First-principles data

Crystal, Symmetry, System, Functional, Strain energy per atom [meV atom⁻¹], ⟨σ_∥⟩ (tension positive) [GPa]
antifluorite Na2S, Fm-3m, "+3% biaxial strain in the (110) plane, other dimensions held", LDA, 9.284, 2.103